Na3Sr9Rh2 [P-3m1, trigonal] was studied in DFT-r2SCAN (remark: the magnetic order is undecided), where its total magnetic moment per atom equals 0.0 μB/atom.
Tl2Ni3F8 [C2/m, monoclinic] was studied in r2SCAN+U, where its modulus of rigidity equals 13 GPa and its Young's modulus equals 35 GPa.
Within r2SCAN+rVV10, PbCu2S2 [Pnma, orthorhombic] is found to have a total magnetic moment per atom of 0.0 μB/atom.
A (0001) slab of MnIr3 [P63/mmc, hexagonal] was studied in DFT-r2SCAN, where its surface energy per unit area equals 2.3 J m-2.